DFT results

Ag4Hg3Sn2Se9 (P1, #1), indium atom occupying a mercury lattice site (In_Hg) (site 1 of 3), substitution level 1/6 by GGA-PBEsol => cell length a 7.387 Å, unit-cell parameter b 7.383 Å, cell parameter along the c axis 10.53 Å, ⟨d⟩ from the doped site to its 4 NNs 2.615 Å, change in average atomic volume 0.484 %